Simulation summary

Crystal, Symmetry, System, Theory, Remark, Result
Ag2AlGaO4, P2/m, -, SevenNet-0 (machine-learned potential), without LO-TO splitting, top zone-centre optical mode 624 cm-1
CsBe4As3, P4/mmm, +3% uniaxial strain along [001], DFT (r2SCAN), -, computed VBM–CBM gap 0.83 eV